We ran AMSET without the carriers' screening of phonons (r2SCAN's bands fitted to HSE06's, with spin-orbit coupling) on WO3 (space group Pbcm) and found that its electron mobility at 900 K (AMSET) is 11 cm² V⁻¹ s⁻¹, its maximum n-type power factor at 900 K (AMSET) is 8.0 μW/(cm K²), its thermoelectric power from AMSET for 10¹⁹ electrons/cm³ at 900 K is -397 μV/K, its peak dimensionless figure of merit for electron carriers at 900 K with an assumed phonon thermal conductivity κph is 0.50, its electron mobility μe at 900 K along the second-highest-mobility axis (AMSET) is 12 cm² V⁻¹ s⁻¹ and its 1/τ_POP (electrons, pure crystal, 900 K) is 315.3 per ps. We ran AMSET without the carriers' screening of phonons (r2SCAN's bands fitted to HSE06's, with spin-orbit coupling) on beta-vanadia (temperature: 900, bands: hse06, carriers: electrons, doping: 19) and found that its electron mobility at 900 K (AMSET) is 3 cm² V⁻¹ s⁻¹, its electron mobility μe at 900 K along the second-highest-mobility axis (AMSET) is 3 cm² V⁻¹ s⁻¹, its Fröhlich scattering fraction for electrons in the impurity-free crystal at 900 K is 99 %, its 1/τ_POP (electrons, pure crystal, 900 K) is 429.7 per ps, its μn from AMSET at 900 K and 10¹⁹ electrons/cm³ is 3 cm² V⁻¹ s⁻¹ and its electrical conductivity at an electron concentration of 10¹⁹ cm⁻³ and 900 K (AMSET) is 4 S/cm.